Formula; Space group; System; Method; Remark; Theoretical energy gap [eV]
Zr₇HfTi; P6̄m2; -; OFR2; -; 0.00
SnTa₂O₆ (110); C2/m; 3.5 Å thick layer; HISS+SOC; doubtful: the cell's symmetry or starting geometry may have kept it from a lower structure; 3.94
Pt3AuSb8; R-3; (0001) surface, 7.5 Å film; r2SCAN meta-GGA; -; 0.00
ZnCaCl₄; I4₁/a; -; HSE06 hybrid DFT; -; 5.91
Cs2BaCd2Te4; C2/m; (010) surface, 7.1 Å film; DFT (PBEsol); -; 0.43
TiTaCr; Imma; -; HSE06 hybrid DFT; -; 0.00
Hf2N2O; C2/m; -; HSEsol; -; 3.04
Cu₂Pd₆Ge (101̄0); P6̄2m; 12.5 Å thick layer; HSE03; -; 0.00
CuIr₂Hf₃; P2/m; -; r2SCAN meta-GGA; -; 0.00
Y₅LaC₃Se₃; Cm; -; HSE06 hybrid DFT; -; 0.44
InLuI₆; C2; free-standing 2D crystal, N = 2 layers; r2SCAN+D3(BJ); -; 2.08
BiMg₂N (112̄0); R3̄m; 9.9 Å thick layer; HSE06 hybrid DFT; -; 0.00